crystal	space group	theory	result
monoclinic Ca₃Ce₂ThP₆	C2/m	r2SCAN+rVV10	mean Bader basin volume (Ca) 14.0 Å³; mean Bader basin volume (Ce) 19.6 Å³; mean Bader basin volume (Th) 22.0 Å³; mean Bader basin volume (P) 32.4 Å³
cubic Rh₂NiSi	Fm3̄m	r2SCAN	mean Bader basin volume (Rh) 14.9 Å³; mean Bader basin volume (Ni) 9.6 Å³; mean Bader basin volume (Si) 10.3 Å³
tetragonal ScMg₂Pt₃	P4/mmm	r2SCAN	mean Bader basin volume (Sc) 9.6 Å³; mean Bader basin volume (Mg) 5.2 Å³; mean Bader basin volume (Pt) 25.8 Å³
tetragonal K₅UBr₈	I4̄	r2SCAN+U	mean Bader basin volume (K) 21.8 Å³; mean Bader basin volume (U) 22.9 Å³; mean Bader basin volume (Br) 40.4 Å³
orthorhombic BaTm₂Se₄	Pnma	r2SCAN+rVV10	mean Bader basin volume (Ba) 26.4 Å³; mean Bader basin volume (Tm) 15.2 Å³; mean Bader basin volume (Se) 34.3 Å³
monoclinic Ag₃CdCl₈	C2/m	r2SCAN+rVV10	mean Bader basin volume (Ag) 17.0 Å³; mean Bader basin volume (Cd) 15.8 Å³; mean Bader basin volume (Cl) 27.5 Å³
rhombohedral Ba₃Pd₇In₂	R3̄m	r2SCAN	mean Bader basin volume (Ba) 24.8 Å³; mean Bader basin volume (Pd) 21.7 Å³; mean Bader basin volume (In) 18.3 Å³
ZrTa2Ir2Ga2	R-3m	r2SCAN	mean Bader basin volume (Zr) 15.7 Å³; mean Bader basin volume (Ta) 14.1 Å³; mean Bader basin volume (Ir) 24.5 Å³; mean Bader basin volume (Ga) 17.1 Å³
orthorhombic Nb₆W₅Mn	Immm	r2SCAN	mean Bader basin volume (Nb) 14.6 Å³; mean Bader basin volume (W) 19.5 Å³; mean Bader basin volume (Mn) 14.5 Å³
monoclinic Tc₂O₃Br₄	C2/m	r2SCAN+rVV10	mean Bader basin volume (Tc) 11.4 Å³; mean Bader basin volume (O) 13.3 Å³; mean Bader basin volume (Br) 33.9 Å³
monoclinic Ti₄Zn₅Al₂	P2/m	r2SCAN	mean Bader basin volume (Ti) 12.4 Å³; mean Bader basin volume (Zn) 17.9 Å³; mean Bader basin volume (Al) 16.4 Å³
Sr2Mg2Zn	C2/c	r2SCAN	mean Bader basin volume (Sr) 25.1 Å³; mean Bader basin volume (Mg) 28.5 Å³; mean Bader basin volume (Zn) 50.6 Å³
monoclinic La₂YAg₂	P2₁/m	r2SCAN	mean Bader basin volume (La) 31.1 Å³; mean Bader basin volume (Y) 19.8 Å³; mean Bader basin volume (Ag) 29.8 Å³
tetragonal Sc₃Mo₄	I4/mmm	r2SCAN	mean Bader basin volume (Sc) 13.5 Å³; mean Bader basin volume (Mo) 22.5 Å³
orthorhombic PuTcB₂	Pnma	r2SCAN	mean Bader basin volume (Pu) 17.6 Å³; mean Bader basin volume (Tc) 15.3 Å³; mean Bader basin volume (B) 8.8 Å³
tetragonal BaSr₂LaPt	P4/mmm	r2SCAN	mean Bader basin volume (Ba) 54.6 Å³; mean Bader basin volume (Sr) 28.4 Å³; mean Bader basin volume (La) 55.5 Å³; mean Bader basin volume (Pt) 52.1 Å³